Simulation summary

Crystal	Space group	System	Method	Result
tetragonal NaMgSb	P4/nmm	-	PET-OMat-S (machine-learned potential)	bulk modulus 27 GPa
rhombohedral SnSi6C7	R3m	ε_biax = +1% in the (0001) plane	PET-OMat-S (machine-learned potential)	average volume per atom 11.5 Å³ per atom